According to PBE, the HfN electrode on a bilayer dielectric of 2.2-nm-thick HfO2 and 0.5-nm-thick SiO2 with 1 carbon and 2 nitrogen atoms in the oxygen plane and 3 carbon plus 1 unoccupied site(s) in the second plane has a VT of -0.256 V, a log10 of the gate leakage current density of -2.04 A/cm², a channel carrier density ns of 17.3 10¹²/cm², an effective WF of 3.94 eV and an ideal work of adhesion of 8.05 J m-2. At the DFT (PBE) level, H–Si(O)–NH–Si(O)–F dimers at +2% strain shows an energy cost of strain and steric crowding of 1.14 eV per dimer and an electron removal energy of 4.78 eV.